| Formula | Space group | System | Method | Remark | Result |
|---|---|---|---|---|---|
| ordered Zr0.5Ti0.5Zn2 | F-43m | neutral Ti_{Zr} defect, 24-atom cell, from the pure elements | r2SCAN+D3(BJ) | - | E_form 0.38 eV |
| indium(II) iodide | Pnna | (001) surface plane, 16.6 Å film | SG4 | - | IP 6.07 eV |
| Co5Ge3 (cobalt germanide) | P6_3/mcm | (10-11) surface plane, 9.3 Å film | DFT (PBEsol) | - | specific surface energy 1.91 J/m2 |
| YMnGeO5 | P-1 | Sb_{Ge} defect, 1 in 4 | DFT (PBEsol) | doubtful: two programs disagree under PBEsol | substitution energy 2.64 eV |
| TaNb2MoS8 | Cm | neutral Ta interstitial, 24-atom cell, from the pure elements | SevenNet-0 (machine-learned potential) | doubtful: it includes the strain energy of another functional's geometry | E_form -1.50 eV |
| Li2WF6 (lithium tungsten fluoride) | P-31m | neutral V_{F} defect, 27-atom cell, from the pure elements | DFT (PBEsol) | - | E_form 5.93 eV |
| BaAg2SiSTe3 | P1 | Bi_{Te} defect (site 3 of 3), 16.7% Bi | DFT-LDA | doubtful | total magnetic moment per cell 0.400 μ_B; maximum local spin moment 0.089 μ_B |
| ordered Si0.5Ge0.1Sn0.4 | I-4m2 | Al_{Si} defect (site 3 of 3), 1 in 15 | DFT-LDA | doubtful: it includes the strain energy of another functional's geometry | substitution energy 0.19 eV |
| C54 TiGe2 | Fddd | (001) surface, 10.9 Å film | DFT (PBEsol) | - | specific surface energy 1.76 J/m2 |
| Au2Cu2Sn3Bi | P3m1 | neutral Cu-on-Au antisite (next to 3 Bi, 2 Cu and 3 Sn), 32-atom cell, from the pure elements | DFT (PBEsol) | - | E_form 0.41 eV |
| orthorhombic calcium metaplumbate | - | (100) surface plane, 8.9 Å film | DFT-LDA | doubtful: it includes the strain energy of another functional's geometry | specific surface energy 1.31 J/m2 |
| AgCu3In intermetallic | P-1 | - | r2SCAN meta-GGA | - | DOS within ~0.4 eV of EF 0.289 states/eV per atom |